Simulation summary

Q: What does DFT (r2SCAN) give for monoclinic Zr3NiPd3As4 (Pm)?
A: The average net Bader charge per Zr atom is 1.67 e, the average net Bader charge per Ni atom is -0.16 e, the average net Bader charge per Pd atom is -0.47 e and the average net Bader charge per As atom is -0.86 e.

Q: What does DFT (r2SCAN) give for tetragonal ZnSeO4 (zinc selenate) (I-4)?
A: The average net Bader charge per Zn atom is 1.42 e, the average net Bader charge per Se atom is 3.00 e and the average net Bader charge per O atom is -1.11 e.

Q: What does DFT (r2SCAN) give for orthorhombic Sc6NiRh2 (Fmmm)?
A: The average net Bader charge per Sc atom is 1.13 e, the average net Bader charge per Ni atom is -1.80 e and the average net Bader charge per Rh atom is -2.34 e.

Task: estimate the DFT (r2SCAN) result for monoclinic Pb2NbO2(SeO3)2Cl (P2_1).
Answer: average net Bader charge per Pb atom 1.49 e, average net Bader charge per Nb atom 2.85 e, average net Bader charge per Se atom 2.06 e, average net Bader charge per Cl atom -0.70 e and average net Bader charge per O atom -1.16 e

Q: What does r2SCAN+rVV10 give for rhombohedral Ba2PAt (R-3m)?
A: The average net Bader charge per Ba atom is 1.35 e, the average net Bader charge per P atom is -1.90 e and the average net Bader charge per At atom is -0.79 e.

Q: What does r2SCAN+rVV10 give for Yb4Bi3 (I-43d)?
A: The average net Bader charge per Yb atom is 1.35 e and the average net Bader charge per Bi atom is -1.80 e.

Task: estimate the DFT (r2SCAN) result for monoclinic Ta2V4In3C3 (C2/c).
Answer: average net Bader charge per Ta atom 1.36 e, average net Bader charge per V atom 1.17 e, average net Bader charge per In atom -0.54 e and average net Bader charge per C atom -1.93 e

Task: estimate the DFT (r2SCAN) result for La2Pd2In (P4/mbm).
Answer: average net Bader charge per La atom 1.43 e, average net Bader charge per Pd atom -1.18 e and average net Bader charge per In atom -0.51 e